Computed values

| crystal | space group | functional | remark | formation energy [eV/atom] |
|---|---|---|---|---|
| tin hafnium oxide Sn$_{3}$HfO$_{8}$ | Pmmm, orthorhombic | MACE-MPA-0 (machine-learned potential) | - | -2.29 |
| In$_{3}$Ga$_{5}$Te$_{3}$Se$_{5}$ | P3m1, trigonal | SevenNet-l3i5 (machine-learned potential) | doubtful: it includes the strain energy of another functional's geometry | -0.43 |
| W2CoNiSi8 | P2/m | PET-OMat-S (machine-learned potential) | - | -0.12 |
| Hg$_{3}$SeTe$_{2}$ | C222, orthorhombic | PBE | - | -0.12 |
| Heusler MnPd$_{2}$Ge | Fm$\bar{3}$m, cubic | PBEsol | - | -0.29 |
| K$_{6}$NbAsSe$_{8}$ | R3, rhombohedral | PET-MAD-S 1.6 (machine-learned potential) | - | -1.16 |
| CoNiGeSi | Pmn21 | PBEsol | doubtful: it includes the strain energy of another functional's geometry | -0.45 |
| silver tin chloride Ag$_{2}$SnCl$_{6}$ | P4/mnc, tetragonal | LDA | doubtful: it includes the strain energy of another functional's geometry | -0.86 |
| intermetallic Mg$_{2}$HgIn$_{2}$Ga | Pm, monoclinic | PBEsol | - | -0.11 |
| WZrS4 | P-6m2 | PBE+D3(BJ) | - | -1.14 |
| Ga4Te3S | Cmmm | PET-OMAD-S (machine-learned potential) | - | -0.26 |
| intermetallic Ru$_{3}$Co$_{2}$Ni | P$\bar{3}$m1, trigonal | vdW-DF-cx | doubtful: it includes the strain energy of another functional's geometry | 0.28 |